First-principles data

Sc$_{2}$IrCo [Fm$\bar{3}$m] / DFT-r2SCAN / density of states within about 0.4 eV of the Fermi energy: 0.385 states/eV per atom / spin polarisation near the Fermi level: -7.42 % / max. atomic spin moment m$_{s}$: 1.275 μB
ordered Ta$_{0.6}$Nb$_{0.4}$ [I4/mmm] / rev-vdW-DF2 / density of states within about 0.4 eV of the Fermi energy: 1.387 states/eV per atom
Mn$_{2}$IrCo$_{2}$NiGa$_{2}$ [P$\bar{4}$m2], iron dopant on a nickel site, sublattice concentration 1/4 / DFT-r2SCAN (remark: doubtful) / density of states within about 0.4 eV of the Fermi energy: 0.438 states/eV per atom / spin polarisation near the Fermi level: 43.34 % / total spin moment m$_{s}$ of the cell: 35.1 μB / max. atomic spin moment m$_{s}$: 3.468 μB
Ba2SrIn [I-4] / DFT-PBEsol / density of states within about 0.4 eV of the Fermi energy: 1.346 states/eV per atom / shear modulus (VRH average): 3.70 GPa / Hill-averaged Young's modulus: 10.29 GPa / elastic stiffness constant C$_{11}$: 17.11 GPa / elastic stiffness constant C$_{12}$: 15.31 GPa / elastic stiffness constant C$_{13}$: 13.43 GPa
SrPdRuGe2 [I-4m2], neutral Ge vacancy, 25-atom cell / DFT-PBEsol / density of states within about 0.4 eV of the Fermi energy: 0.486 states/eV per atom
CaIr$_{2}$RhAl$_{4}$ [R$\bar{3}$m] / r2SCAN+SOC / density of states within about 0.4 eV of the Fermi energy: 0.239 states/eV per atom
Ti$_{7}$As$_{2}$S$_{2}$ [Imm2], chlorine dopant on a sulfur site, sublattice concentration 1/6 / DFT-r2SCAN / density of states within about 0.4 eV of the Fermi energy: 0.610 states/eV per atom
Ti2Pt9In [P4/mmm] / v2-sregTM / density of states within about 0.4 eV of the Fermi energy: 0.414 states/eV per atom
L12 Pt$_{3}$In [Pm$\bar{3}$m], bismuth dopant on an indium site, sublattice concentration 1/8 / optB88-vdW / density of states within about 0.4 eV of the Fermi energy: 0.648 states/eV per atom
hcp elemental iron, niobium at a substitutional site, sublattice concentration 1/36 / DFT-r2SCAN / density of states within about 0.4 eV of the Fermi energy: 0.977 states/eV per atom / spin polarisation near the Fermi level: -68.08 % / total spin moment m$_{s}$ of the cell: 94.66 μB / max. atomic spin moment m$_{s}$: 2.901 μB
Y$_{2}$IrRh$_{3}$Ge$_{4}$ [P$\bar{4}$m2], neutral iridium interstitial, simulation box of 30 atoms / DFT-r2SCAN / density of states within about 0.4 eV of the Fermi energy: 0.404 states/eV per atom
La$_{2}$IrRhP$_{2}$O$_{2}$ [P$\bar{4}$m2], neutral vacant oxygen site (site 2 of 2), simulation box of 32 atoms / BEEF-vdW / density of states within about 0.4 eV of the Fermi energy: 0.516 states/eV per atom
Y6ZnSe5 [C2/m], neutral Zn interstitial, 36-atom cell / DFT-r2SCAN / density of states within about 0.4 eV of the Fermi energy: 0.368 states/eV per atom
MoAlN$_{2}$ [P3m1], carbon dopant on a nitrogen site (next to 3 Al and 1 Mo), 25% C doping / DFT-r2SCAN / density of states within about 0.4 eV of the Fermi energy: 0.420 states/eV per atom
HfZrSe$_{2}$Te$_{2}$ [P3m1], neutral vacant zirconium site (site 1 of 2), simulation box of 48 atoms / r2SCAN+D3(BJ) (remark: doubtful: the cell, or its vacuum, may be too small for this result) / density of states within about 0.4 eV of the Fermi energy: 0.184 states/eV per atom
Ti$_{6}$CuSe$_{2}$ [P$\bar{6}$2m] / r2SCAN+SOC / density of states within about 0.4 eV of the Fermi energy: 0.666 states/eV per atom
TiMnAl$_{2}$ [P4/mmm], iron dopant on a manganese site, sublattice concentration 1/8 / BEEF-vdW / density of states within about 0.4 eV of the Fermi energy: 0.770 states/eV per atom / spin polarisation near the Fermi level: -21.06 % / total spin moment m$_{s}$ of the cell: 19.31 μB / max. atomic spin moment m$_{s}$: 2.387 μB
CoCuIn2 [P6/mmm] / OFR2 / density of states within about 0.4 eV of the Fermi energy: 0.543 states/eV per atom / spin polarisation near the Fermi level: -46.00 % / max. atomic spin moment m$_{s}$: 1.434 μB
ScCo$_{4}$Al$_{8}$ [I4/mmm], neutral scandium antisite on the cobalt site, simulation box of 26 atoms / DFT-PBEsol (remark: doubtful: it relaxed to a cell whose proportions differ from the given one's by over 8%) / density of states within about 0.4 eV of the Fermi energy: 0.563 states/eV per atom
NiZn$_{6}$ [Cmcm], neutral vacant zinc site (next to 2 Ni and 9 Zn), simulation box of 28 atoms / GAM / density of states within about 0.4 eV of the Fermi energy: 0.311 states/eV per atom
PbO2 [Pnma] / PBEsol+D3 / density of states within about 0.4 eV of the Fermi energy: 0.562 states/eV per atom
Ni$_{3}$AuIn$_{2}$ [P$\bar{6}$m2], neutral indium antisite on the nickel site, simulation box of 36 atoms / DFT-PBEsol / density of states within about 0.4 eV of the Fermi energy: 0.590 states/eV per atom
Pd$_{2}$Ag$_{5}$ [C2/c] / DFT-HSE06 / density of states within about 0.4 eV of the Fermi energy: 0.221 states/eV per atom
Sr$_{2}$RuRhSi$_{2}$ [P$\bar{4}$m2] / DFT-HSE06 (remark: doubtful: it relaxed to a cell whose proportions differ from the given one's by over 8%) / density of states within about 0.4 eV of the Fermi energy: 0.446 states/eV per atom / shear modulus (VRH average): 32.75 GPa / Hill-averaged Young's modulus: 76.00 GPa / elastic stiffness constant C$_{11}$: 163.0 GPa / elastic stiffness constant C$_{12}$: 40.33 GPa / elastic stiffness constant C$_{13}$: 13.01 GPa
ordered Ta$_{0.2}$Nb$_{0.8}$ [I4/m] / r2SCAN-L / density of states within about 0.4 eV of the Fermi energy: 1.434 states/eV per atom
La$_{2}$Au$_{3}$AgAl$_{4}$ [P$\bar{4}$m2], neutral vacant gold site (5-fold site), simulation box of 30 atoms / MS-PBEl / density of states within about 0.4 eV of the Fermi energy: 0.565 states/eV per atom
SrMgIn2Al [I-4m2], Sn substituting for Mg, 1 in 5 / TM / density of states within about 0.4 eV of the Fermi energy: 0.321 states/eV per atom
TaNbCo$_{3}$Al$_{3}$ [P4mm] / MS1 (remark: doubtful: a missing or small moment may come from starting with too little spin, or none) / density of states within about 0.4 eV of the Fermi energy: 0.796 states/eV per atom
Pt2Al3 [P-3m1], Pb substituting for Al (11-fold site), 1 in 27 / DFT-r2SCAN / density of states within about 0.4 eV of the Fermi energy: 0.173 states/eV per atom
beta-tungsten diphosphide / optB86b-vdW / density of states within about 0.4 eV of the Fermi energy: 0.184 states/eV per atom
La2TiIr4Ge3 [P-4m2], neutral H interstitial, 30-atom cell / DFT-r2SCAN / density of states within about 0.4 eV of the Fermi energy: 0.620 states/eV per atom
In$_{3}$Ga$_{3}$AsSb$_{5}$ [Cm] / v2-sregTM / density of states within about 0.4 eV of the Fermi energy: 0.062 states/eV per atom